First-principles data

We ran DFT-PBEsol on a neutral vacancy on the phosphorus sublattice (site 1 of 4) in monoclinic In₆P₄AsSb (#5) (36-atom supercell, elemental reference states) and found that its formation energy E_f is 2.28 eV.

When a neutral indium-on-silver antisite defect in cubic intermetallic Ca₂AgIn (#225) (32-atom supercell, elemental reference states) is calculated with DFT-PBEsol, the formation energy E_f is -0.54 eV.

We ran SOGGA on a neutral P-on-Co antisite in CoRuP2 (P21/m) (32-atom cell, from the pure elements) (remark: doubtful: it includes the strain energy of another functional's geometry) and found that its formation energy E_f is 2.59 eV.

When neutral boron in an interstitial position in trigonal intermetallic Rh₂Pd (#164) (27-atom host supercell, Pd-rich regime) is calculated with DFT-HSE06 (remark: doubtful: it includes the strain energy of another functional's geometry), the formation energy E_f is -0.95 eV.

We ran rVV10 on a neutral Se-on-Pd antisite (site 2 of 2) in PtPd3Se8 (C2/m) (36-atom cell, from the pure elements) (remark: doubtful: the cell, or its vacuum, may be too small for this result) and found that its formation energy E_f is 1.16 eV.

We ran r2SCAN+rVV10 on a neutral I interstitial in Cs4ClI3 (Cmmm) (32-atom cell, from the pure elements) (remark: doubtful: the cell, or its vacuum, may be too small for this result) and found that its formation energy E_f is 0.36 eV.

When a neutral Sb-on-As antisite in InGaAsSb (Pmn21) (32-atom cell, from the pure elements) is calculated with DFT-r2SCAN, the formation energy E_f is 0.33 eV.

When a neutral vacancy on the platinum sublattice (next to 8 Al and 2 Cu) in tetragonal intermetallic RuPt₂CuAl₈ (#89) (24-atom supercell, elemental reference states) is calculated with DFT-HSE06 (remark: doubtful: it includes the strain energy of another functional's geometry), the formation energy E_f is 2.90 eV.

When a neutral Sc vacancy (next to 6 Al, 2 Ir and 6 Sc) in Sc4IrAl3 (Pmmm) (32-atom cell, from the pure elements) is calculated with DFT-r2SCAN, the formation energy E_f is 1.84 eV.

We ran PET-OMat-S (machine-learned potential) on a neutral Hf-on-Zr antisite in Hf3Zr3GaBi2 (P-62m) (27-atom cell, from the pure elements) and found that its formation energy E_f is 0.42 eV.

When neutral boron in an interstitial position in monoclinic Hf₂Nb₂CN₃ (#10) (32-atom supercell, elemental reference states) is calculated with DFT-PBEsol, the formation energy E_f is 3.14 eV.

When the neutral tin self-interstitial in rhombohedral Sn₂HfSiO₆ (#146) (40-atom supercell, elemental reference states) is calculated with MACE-MPA-0 (machine-learned potential) (remark: doubtful: it includes the strain energy of another functional's geometry), the formation energy E_f is 1.63 eV.

When a neutral Mn vacancy in AgMnSnSe4 (Imma) (28-atom cell, from the pure elements) is calculated with DFT-HSE06 (remark: doubtful: it includes the strain energy of another functional's geometry), the formation energy E_f is 3.22 eV.

We ran DFT-PBEsol on a neutral vacancy on the strontium sublattice (site 1 of 2) in orthorhombic Sr₄MoVO₈ (strontium molybdenum vanadium oxide) (#65) (28-atom supercell, elemental reference states) (remark: doubtful) and found that its formation energy E_f is 3.66 eV.

When a neutral P interstitial in InAl3P2As2 (Pm) (32-atom cell, from the pure elements) is calculated with WC (remark: doubtful: it includes the strain energy of another functional's geometry), the formation energy E_f is 2.50 eV.

When a neutral vacancy on the arsenic sublattice in indium monoarsenide (32-atom host supercell, In-rich regime) is calculated with DFT-r2SCAN, the formation energy E_f is 2.33 eV.

When a neutral vacancy on the molybdenum sublattice in orthorhombic intermetallic TaW₆Mo (#65) (32-atom supercell, elemental reference states) is calculated with DFT-HSE06 (remark: doubtful: it includes the strain energy of another functional's geometry), the formation energy E_f is 4.99 eV.

When a neutral vacancy on the cadmium sublattice (site 6 of 6) in triclinic cadmium monosulfide (#1) (36-atom host supercell, Cd-rich regime) is calculated with DFT-HSE06 (remark: doubtful: it includes the strain energy of another functional's geometry), the formation energy E_f is 5.28 eV.

When a neutral Au vacancy (site 5 of 5) in Au12Ag3Ga (P4/mmm) (32-atom cell, from the pure elements) is calculated with DFT-r2SCAN, the formation energy E_f is 0.18 eV.

When a neutral vacancy on the titanium sublattice (next to 6 C) in trigonal TiMoCN (#164) (32-atom supercell, elemental reference states) is calculated with DFT-HSE06 (remark: doubtful: it includes the strain energy of another functional's geometry), the formation energy E_f is 4.62 eV.

When a neutral S-on-Se antisite (site 1 of 2) in Mo2S3Se (R3m) (36-atom cell, from the pure elements) is calculated with HSE06+D3(BJ) (remark: doubtful: it includes the strain energy of another functional's geometry), the formation energy E_f is -0.43 eV.

When a neutral tungsten-on-niobium antisite defect (site 4 of 6) in orthorhombic intermetallic Nb₁₄WRh (#65) (32-atom supercell, elemental reference states) is calculated with BEEF-vdW (remark: doubtful: it includes the strain energy of another functional's geometry), the formation energy E_f is 0.20 eV.

We ran r2SCAN+D4 on the neutral gallium self-interstitial in orthorhombic In₃GaP₂As₂ (#42) (32-atom supercell, elemental reference states) (remark: doubtful: it includes the strain energy of another functional's geometry) and found that its formation energy E_f is 2.90 eV.

When a neutral vacancy on the molybdenum sublattice in rhombohedral ordered W₀.₅Mo₀.₅Se₂ (#160) (24-atom supercell, elemental reference states) is calculated with optB86b-vdW (remark: doubtful: it includes the strain energy of another functional's geometry), the formation energy E_f is 5.09 eV.